Compound	Theory	Volume [A^3/atom]
α-Mg2C3	MACE-MPA-0 (machine-learned potential)	12.8